DFT results

clean GaP(110) surface, surface P atom (bonded to 3 Ga; level with the surface's top heavy atom; one of 6 alike) by r2SCAN on r2SCAN+rVV10 geometries => ground-state Bader charge of P -0.76 e, Q_Bader of P (final state, incl. core-hole charge) -0.80 e
4H-SiC, defect pair of P incorporated on the Si sublattice and an interstitial O atom, 4H polytype, charge -1, on the Si site with 4 C at 1.88 to 1.89 Å, atom: P with 1 O at 1.77 Å and 4 C at 1.88 to 1.92 Å, part of the defect by r2SCAN => ground-state Bader charge of P 2.13 e
clean InP(110) surface, surface P atom (bonded to 3 In, and to Hf of the adsorbate; 0.4 Å below the adsorbate-free surface's top heavy atom) beside intact adsorbed HfCl4, areal coverage of 0.68 per square nanometer by r2SCAN on r2SCAN+rVV10 geometries => ground-state Bader charge of P -1.08 e, Q_Bader of P (final state, incl. core-hole charge) -1.03 e